First-principles data

1. P42/nmc tetragonal ZrO₂, La on 6.25% of cation sites, compensating O vacancies on 1.56% of O sites, zero external stress, random alloy modelled by one Zr₃₀La₂O₆₃ SQS: r2SCAN (remark: the same calculation in r2SCAN+rVV10 missed its lab check) mean static relative permittivity at constant strain 64.6, smallest principal component of the clamped static dielectric tensor 20.9, median principal value of the static relative permittivity tensor, constant strain 77.5, largest principal static dielectric constant at fixed strain 95.4